Simulation summary

r²SCAN gives a (100) slab of LuZnSn2 (about 8 Å thick, with Sc for the outermost Lu) a workfunction of 4.16 eV.
r²SCAN predicts that V5Cr (100) (Cmmm) (8.3 Å film) has a workfunction of 4.67 eV.
HSE gives Nb5Pd4Au (110) (P4/mmm) (3.9 Å film) a workfunction of 4.09 eV.
HSE predicts that a (10-10) slab of Zr6CuAs2 (about 13 Å thick (on the ordered crystal's own axes), with Ti for the outermost Zr) (remark: doubtful) has a workfunction of 3.56 eV.
GGA-PBEsol predicts that the (10-10) surface of Zr2MoB6 (P6/mmm) (13.9 Å film) has a workfunction of 4.23 eV.
HISS gives Y2Ni2Cu3 (100) (C2/m) (4.4 Å film) a workfunction of 2.94 eV.
DFT-LDA gives CaSc4Ga5 (101) (P4/mmm) (9.9 Å film) a workfunction of 3.16 eV.
GGA-PBEsol gives a (10-10) slab of TaCrAlC (about 8 Å thick (on the ordered crystal's own axes), with Zr for the outermost Al) a workfunction of 4.03 eV.
r2SCAN+D3(BJ) gives a 2D form of SnHgSe2 (R3m) (2 layers) (remark: doubtful) a workfunction of 4.23 eV.
r2SCAN+SOC predicts that ZrAg2 (100) (I4/mmm) (5.3 Å film) has a workfunction of 3.99 eV.
r²SCAN gives a (100) slab of RuIr2Co (about 8 Å thick ({110} on the underlying tetragonal axes)) (remark: doubtful) a workfunction of 5.07 eV.
GGA-PBEsol gives RaRhF6 (11-20) (R-3m) (7.6 Å film) a workfunction of 6.88 eV.
GGA-PBEsol gives Lu2Pt (010) (Pnma) (6.9 Å film) a workfunction of 3.47 eV.
vdW-DF2 gives the (10-10) surface of Zr6SiSb2 (P-62m) (19.5 Å film) a workfunction of 3.39 eV.
r2SCAN+SOC predicts that the (100) surface of SrLa5Ag6 (Cmmm) (8.0 Å film) has a workfunction of 2.88 eV.
HSE03 predicts that a (11-20) slab of Zr4CSb2As (about 7 Å thick, with P for the outermost Sb) has a workfunction of 3.76 eV.